DFT results

Compound & Space group & Method & Result \\
\hline
mercury titanium iodide HgTi$_{2}$I$_{6}$ & C2/m, monoclinic & r²SCAN+U+rVV10 & magnetisation 0.062 T \\
intermetallic Ca$_{2}$AuGa$_{3}$ & Pmm2, orthorhombic & r2SCAN & states at Fermi level with spin-orbit coupling 0.37 per eV per atom \\